C8H6CrSe4 [P-1] by TASK -> calculated minimum direct band gap 2.251 eV
tetragonal Mg2Hg3S5 [I-4m2] by r²SCAN -> median optical excitation energy 5.308 eV